vdW-DF3-opt1 run on tetragonal Pd4Te (space group #114), (101)-oriented surface, 7.9 Å slab finished: near-Fermi-level density of states (DOS, window half-width ≈ 0.2 eV) = 0.791 states/eV per atom
PBEsol run on hexagonal Y5Ge3 (space group #193), magnesium substituting for germanium (MgGe), site fraction 1/12 finished: energy of substitution = 3.1 eV
r2SCAN+D3(BJ) run on K2IrO4 (space group C2/m), (001) surface, 11.6 Å film finished: E_vac − E_F = 3.2 eV
HSE06 run on cubic ZrAuIn (space group #216), cadmium substituting for indium (CdIn), site fraction 1/8 (remark: doubtful) finished: calculated widest gap in the density of states around E_F = 0.566 eV, total spin magnetic moment of the cell = 0.250 Bohr magnetons, max. atomic spin moment m_s = 0.012 Bohr magnetons
r2SCAN+D3(BJ)-ATM run on triclinic Ba2LaRuO6 (space group #2), cesium substituting for barium (CsBa), site fraction 1/6 (remark: not the ground state) finished: total spin magnetic moment of the cell = 8 Bohr magnetons, max. atomic spin moment m_s = 1.670 Bohr magnetons
PBEsol run on orthorhombic ZrTiTa2Si8 (space group #25), lead substituting for titanium (PbTi), site fraction 1/4 finished: near-Fermi-level density of states (DOS, window half-width ≈ 0.4 eV) = 0.389 states/eV per atom
r2SCAN run on Mo2Ru3Co3 (space group P-6m2) finished: cell parameter a = 5.306 Å, unit cell dimension c = 4.176 Å
LDA run on trigonal germanium(II) sulfide (space group #156), two-dimensional structure, number of layers: 3 finished: cleaving energy = 0.3 J m⁻²